First-principles data

Ta-Be-Al compound Ta4BeAl in P4/mcc, (102) facet
functional: DFT (r2SCAN)
vacuum work function: 4.29 eV

YWN2 (yttrium tungsten nitride) in Pnma, (112) facet
functional: r2SCAN+rVV10
vacuum work function: 3.95 eV

Sc2Ir6B (scandium iridium boride) in Fm-3m, (111) facet
functional: DFT-PBEsol
vacuum work function: 5.21 eV

Rh-Cu compound RhCu4 in I4/m, (121) facet
functional: DFT (r2SCAN)
vacuum work function: 4.90 eV

Mg-Ir-Bi compound Mg6IrBi2 in P-62m, (10-10) facet
functional: DFT (r2SCAN)
vacuum work function: 4.08 eV

low-temperature Mn4Al11 (10-1)
functional: DFT (r2SCAN)
vacuum work function: 4.02 eV

WMoB in Fmmm, (131) surface
functional: DFT (r2SCAN)
vacuum work function: 4.74 eV

V12CrSi3 in Pmmm, (102) surface
functional: DFT (r2SCAN)
vacuum work function: 3.96 eV

Ce2Sb (cerium antimonide) in I4/mmm, (100) facet
functional: DFT (r2SCAN)
vacuum work function: 2.91 eV

Ti3Si (titanium silicide) in P4_2/n, (111) facet
functional: DFT-PBEsol
vacuum work function: 3.67 eV

VNi2P3 in Pnma, (011) surface, no spin
functional: DFT (r2SCAN)
vacuum work function: 5.24 eV

La-Mg-In compound La3Mg7In4 in Immm, (121) facet
functional: r2SCAN+rVV10
vacuum work function: 3.73 eV

Cu-In compound Cu3In in Pmmn, (001) facet
functional: DFT (r2SCAN)
vacuum work function: 4.29 eV

Sc4CO in Imma, (101) surface
functional: DFT (r2SCAN)
vacuum work function: 4.04 eV

Ti4SiN3 in P63/mmc, (10-10) surface
functional: DFT (r2SCAN)
vacuum work function: 3.22 eV

Mn2In2Ge in P-3m1, (11-20) surface
functional: DFT (r2SCAN)
vacuum work function: 4.10 eV

V6C2N (11-22) in P-31m
functional: DFT (r2SCAN)
vacuum work function: 3.10 eV

ZrSb (zirconium antimonide) in P2_13, (210) facet
functional: DFT (r2SCAN)
vacuum work function: 4.27 eV

Hf2O (hafnium oxide) in Pnnm, (111) facet
functional: DFT (r2SCAN)
vacuum work function: 3.77 eV

Ta-Ga compound Ta5Ga3 in I4/mcm, (001) facet
functional: DFT (r2SCAN)
vacuum work function: 4.06 eV

Hf2ZrGe2 (hafnium zirconium germanide) in P4/mbm, (201) facet
functional: DFT (r2SCAN)
vacuum work function: 4.14 eV

FeNi8 in I4/mmm, (411) surface
functional: DFT (r2SCAN)
vacuum work function: 4.65 eV

Ti5VC3 in C2/m, (010) surface
functional: DFT (r2SCAN)
vacuum work function: 3.45 eV

Sr-Hg-In compound SrHg2In2 in I4/mmm, (110) facet
functional: DFT (r2SCAN)
vacuum work function: 3.45 eV